| Formula | Symmetry | System | Method | Remark | Substitution energy [eV] |
|---|---|---|---|---|---|
| Si7C | P-43m, No. 215 | carbon-site boron, 1 of 4 replaced | r²SCAN | doubtful: it includes the strain energy of another functional's geometry | -0.68 |
| B2NAs | P-4m2, No. 115 | arsenic-site tellurium, 1 of 8 replaced | LDA | doubtful: it includes the strain energy of another functional's geometry | 3.95 |